Crystal, Space group, System, Theory, Remark, Result
Ag2GeHgSe4, "I-42m, #121", -, HSE06 hybrid DFT, -, theoretical least direct gap 0.52 eV; theoretical band gap with spin-orbit coupling 0.43 eV; density 6.24 g/cm³; energy above competing phases -5 meV/atom
Ca2Ta2O7, Fd-3m, -, TASK, -, theoretical excess of the least direct gap over the band gap in TASK 0.00 eV
Al4O11Y4, "P1, #1", -, HSE06 hybrid DFT, -, theoretical band gap 2.77 eV
spinel GeMg2O4, -, "temperature: 300, mass of: Ge, mass: 28.0", "Boltzmann equation in r²SCAN, with Ge's mass set to 28", -, "share of the lattice thermal conductivity that is tunnelling between modes at 300 K by the Boltzmann equation in r2SCAN, with one element's mass changed 2.23 %; share of the heat-carrying phonons' scattering that is by four-phonon collisions at 300 K by the Boltzmann equation in r2SCAN, with one element's mass changed 3.6 %; free path beyond which half of the heat is carried at 300 K by the Boltzmann equation in r2SCAN, with one element's mass changed 76.8 nm; lattice thermal conductivity along a at 300 K by the Boltzmann equation in r2SCAN, with one element's mass changed 42.40 W/(m K); lattice thermal conductivity along b at 300 K by the Boltzmann equation in r2SCAN, with one element's mass changed 42.40 W/(m K); lattice thermal conductivity along c at 300 K by the Boltzmann equation in r2SCAN, with one element's mass changed 42.40 W/(m K)"
Ni2O8Te3, "C2/c, #15", -, HSE06 hybrid DFT, with a line 92% as strong at 511 cm⁻¹, frequency of the strongest infrared line in HSE06 705 cm⁻¹
ordered Ga0.2Al0.8Sb, "I-4, #82", "temperature: 900, bands: hse06, carriers: holes, doping: 19", phonons at Γ and the response to a field (r²SCAN+rVV10), -, "static permittivity, as AMSET was given it 12.2; polar phonon's effective energy 36 meV"
CoScTe, F-43m, -, DFT (PBEsol), -, net magnetic moment 0.00 μB/atom
Ir2Mg3P2, "Cmcm, #63", -, r2SCAN meta-GGA, -, density 7.56 g/cm³; energy above competing phases 42 meV/atom; cohesive energy 4.39 eV/atom; states at Fermi level 0.26 per eV per atom
Ca3O9W2, "R-3c, #167", -, HSE06 hybrid DFT, -, volume 12.0 Å³/atom
C4OZr5, "R-3m, #166", -, r2SCAN meta-GGA, -, net magnetic moment 0.00 μB/atom
Cd2CuGaTe4, "I-42m, #121", -, "r²SCAN, on the structure from HSEsol, of the electrons alone, at long wavelengths", -, refractive index in r2SCAN 3.042; birefringence in r2SCAN 0.035
CuHfSn, "P63mc, #186", -, r2SCAN meta-GGA, -, theoretical band gap 0.00 eV